Calculated properties

We ran r2SCAN on the N–Sn complex (NO–SnGa) in β-gallium oxide in C2/m (charge state 0, O site with 4 Ga neighbours at 1.87–2.07 Å and Ga site with 6 O neighbours at 1.94–2.07 Å) (remark: such values missed their lab check, which had only other elements) and found that its initial-state Ga 2p binding-energy shift from the perfect crystal (one atom 2.3 Å from the defect's centre) is -0.23 eV, its initial-state Ga 2p binding-energy shift from the perfect crystal (one atom 2.4 Å from the defect's centre) is -0.17 eV, its initial-state Ga 2p binding-energy shift from the perfect crystal (one atom 2.5 Å from the defect's centre) is -0.32 eV and its initial-state Ga 2p binding-energy shift from the perfect crystal (one atom 4.4 Å from the defect's centre) is 0.16 eV.
We ran r2SCAN on a Ge substitutional on N (GeN) in wurtzite gallium nitride in P6$_3$mc (in the q = -1 charge state) (remark: such values missed their lab check, which had only other elements) and found that its initial-state Ga 2p binding-energy shift from the perfect crystal (mean over 4 atoms 2.2 Å from the defect's centre) is -0.64 eV and its initial-state Ga 2p binding-energy shift from the perfect crystal (one atom 3.2 Å from the defect's centre) is -0.24 eV.
We ran r2SCAN on a vacancy of As next to interstitial H in zinc-blende GaAs in F-43m (charge +2) (remark: such values missed their lab check, which had only other elements; one k-point can split like atoms by about 0.3 eV) and found that its initial-state Ga 2p binding-energy shift from the perfect crystal (one atom 2.0 Å from the defect's centre) is 0.15 eV, its initial-state Ga 2p binding-energy shift from the perfect crystal (mean over 2 atoms 3.0 Å from the defect's centre) is 1.08 eV and its initial-state Ga 2p binding-energy shift from the perfect crystal (one atom 3.1 Å from the defect's centre) is 1.12 eV.
When Y on Ga's site in InGaZnO4 in P2/m (Ga and Zn ordered in rows, charge 0) is calculated with r2SCAN (remark: such values missed their lab check, which had only other elements), the initial-state Ga 2p binding-energy shift from the perfect crystal (one atom 3.2 Å from the defect's centre) is -0.05 eV, the initial-state Zn 2p binding-energy shift from the perfect crystal (mean over 2 atoms 3.2 Å from the defect's centre) is 0.02 eV, the initial-state Zn 2p binding-energy shift from the perfect crystal (mean over 4 atoms 3.4 Å from the defect's centre) is 0.03 eV, the initial-state Ga 2p binding-energy shift from the perfect crystal (mean over 2 atoms 3.4 Å from the defect's centre) is -0.07 eV, the initial-state In 3d binding-energy shift from the perfect crystal (one atom 3.7 Å from the defect's centre) is 0.00 eV and the initial-state Ga 2p binding-energy shift from the perfect crystal (one atom 4.6 Å from the defect's centre) is -0.09 eV.